First-principles data

r2SCAN run on glassy InGaZnO₄, Ga atom (bonded to 4 O; 3.42 Å from the defect) at an O vacancy holding two H (charge 0; as two H on metals; the missing O was bonded to 2 In, 1 Ga and 1 Zn; nearest metals In at 2.1 Å, Zn at 2.2 Å, Ga at 2.3 Å, In at 2.6 Å and Zn at 3.0 Å) (remark: not checked against measurements; a learned potential made the glass; with the core hole its sign may differ) finished: Ga 1s binding energy shift in the initial-state approximation, relative to the Ga mean in the pristine film = 0.02 eV, Ga 1s binding energy shift in the initial-state approximation, relative to the same atom without the defect = 0.11 eV
RPBE//r2SCAN+rVV10 run on α-cristobalite SiO₂(101) with single silanols (one OH per surface Si) at 4.9 per nm², reaction O-Hf(NEtMe)3* + AcOH → O-Hf(NEtMe)2(OAc)* + HNEtMe (co-reactant's ligand exchange; following O-H* + Hf(NEtMe)4 → O-Hf(NEtMe)3* + HNEtMe; the grafted Hf is bonded to one O and one OH of the surface), surface supercell of 1.63 nm² (remark: r2SCAN+rVV10 missed its lab check on barriers; a higher saddle may lie on the way; other bonds change too; the saddle may be that of another motion) finished: backward barrier from the adsorbed products = 1.15 eV